| Crystal | Symmetry | System | Method | Calculated band gap [eV] | experiment |
|---|---|---|---|---|---|
| aluminum nitride | #187 | - | HSE06@PBE | 2.89 | AlN (wurtzite, P63mc): band gap 6.2 eV (298 K) |
| rock-salt SnSe | Fm-3m | -0.75% biaxial strain in the (001) plane | revPBE | 0.00 | unstrained SnSe (phase not stated): band gap 0.9 eV (indirect, bulk) |